{"compound": "NaSi₃As₃", "space_group": "P6₃/m", "method": "r²SCAN+rVV10", "net spin moment [μ_B/atom]": 0.0}
{"compound": "La₂Pd", "space_group": "C2/m", "method": "BEEF-vdW", "mean atomic volume [Å3/atom]": 31}
{"compound": "MgAl3", "space_group": "Pm-3m", "method": "r²SCAN", "shear elastic modulus [GPa]": 43, "Young's modulus [GPa]": 109}
{"compound": "Sc7TiP8", "space_group": "Fm-3m", "system": "(100) surface", "method": "r²SCAN", "r2SCAN molecular adsorption energy of H₂ [eV]": -0.14}
{"compound": "Na₂AgSbO₄", "space_group": "P2/c", "method": "PBEsol", "mean atomic volume [Å3/atom]": 13}
{"compound": "MgHg₂Cd₈TcS₁₂", "space_group": "P1", "method": "r²SCAN+rVV10", "volumetric mass density [g/cm^3]": 5.04, "formation energy with respect to competing phases [meV per atom]": 131, "cohesive energy E_c [eV per atom]": 3.04}
{"compound": "BaAgO₂", "space_group": "Pnma", "method": "r²SCAN", "volumetric mass density [g/cm^3]": 6.79, "formation energy with respect to competing phases [meV per atom]": 57, "cohesive energy E_c [eV per atom]": 4.21}
{"compound": "MgIn₂Se₂S₂", "space_group": "Imma", "method": "HSE06", "calculated direct gap E_g^dir [eV]": 1.17}
{"compound": "Co4Si3P", "space_group": "R3", "system": "(3-1-21) surface, no spin", "method": "r²SCAN", "surface energy [J m⁻²]": 1.5}
{"compound": "KNa₁₁Rh₆F₃₆", "space_group": "P1", "method": "r²SCAN", "mean atomic volume [Å3/atom]": 13}
{"compound": "beta-PbO", "space_group": "Pbcm", "method": "r²SCAN", "net spin moment [μ_B/atom]": 0.0}
{"compound": "brownmillerite-type Sr₂MnAlO₅", "method": "SCAN", "volumetric mass density [g/cm^3]": 4.81}
{"compound": "BaPd₃O₇", "space_group": "R3̄", "method": "r²SCAN+rVV10", "heat of formation [eV per atom]": -1.0}
{"compound": "Ca₁₁MgGa₈Al₃Si₁₂AsN₃₆", "space_group": "P1", "method": "r²SCAN", "heat of formation [eV per atom]": -1.2}
{"compound": "Zn5O4F2", "space_group": "Cm", "method": "r²SCAN", "bulk elastic modulus [GPa]": 69}
{"compound": "CoRhGe₂", "space_group": "Pmn2₁", "method": "r²SCAN", "shear elastic modulus [GPa]": 80, "Young's modulus [GPa]": 206}
{"compound": "TlLaTiO4", "space_group": "P4/nmm", "method": "HSE06", "calculated bandgap energy [eV]": 3.6}
{"compound": "ZrNi3Zn9", "space_group": "C2/m", "method": "r²SCAN", "bulk elastic modulus [GPa]": 129}
{"compound": "Zn₂NiO₄", "space_group": "P4₁22", "system": "gap: HSE06, wavelength: 589, thickness: 500", "method": "r²SCAN with independent particles and HSE06's gap, where absorption reaches 1 per μm", "remark": "by direct transitions alone, 0.12 eV above the indirect gap", "photon energy at α = 1 × 10⁴ cm⁻¹ [eV]": 2.33}
{"compound": "TiTaMo₄", "space_group": "Cmmm", "system": "(010) facet", "method": "r²SCAN", "surface energy [J m⁻²]": 3.2}
{"compound": "WMoB₂", "space_group": "I4₁md", "method": "LDA", "bulk elastic modulus [GPa]": 360}
{"compound": "ErTmAu₂", "space_group": "Amm2", "method": "r²SCAN", "heat of formation [eV per atom]": -1.0}
{"compound": "Ti₆Co₈Be₁₅", "space_group": "Fm3̄m", "method": "r²SCAN", "net spin moment [μ_B/atom]": 0.2}
{"compound": "Ti₄Pt₂C₃", "space_group": "R3̄m", "method": "r²SCAN", "heat of formation [eV per atom]": -0.9}
{"compound": "W₃Te₂Se₄", "space_group": "Cm", "method": "the study of doping limits (r²SCAN+rVV10, against HSE06's band edges)", "p-type doping limit above the VBM [eV]": -1.32, "n-type Fermi-level limit below E_C [eV]": -0.92}
{"compound": "Sr2InSbO6", "space_group": "P21/c", "method": "r²SCAN", "volumetric mass density [g/cm^3]": 6.30, "formation energy with respect to competing phases [meV per atom]": -45, "cohesive energy E_c [eV per atom]": 4.98, "experiment": "Sr2InSbO6 (cubic, Fm-3m): density 6.34 g/cm³"}
{"compound": "Pr₂Ge₂O₇", "space_group": "Fd3̄m", "method": "r²SCAN", "bulk elastic modulus [GPa]": 197}
{"compound": "Ca3Te2Se", "space_group": "P63/mmc", "system": "(10-10) surface", "method": "r²SCAN+rVV10", "E_vac − E_VBM [eV]": 5.2}
{"compound": "Cs3TeF", "space_group": "Pm-3m", "method": "r²SCAN+rVV10", "heat of formation [eV per atom]": -2.0}
{"compound": "HfZr₂N₄", "space_group": "Cmcm", "method": "HSE06", "calculated direct gap E_g^dir [eV]": 0.97, "calculated energy gap including spin-orbit interaction [eV]": 0.72}
{"compound": "LaCoSi₃", "space_group": "C2/m", "method": "r²SCAN", "net spin moment [μ_B/atom]": 0.0}
{"compound": "HfCu₂Si₂", "space_group": "P4/nmm", "method": "r²SCAN", "heat of formation [eV per atom]": -0.4}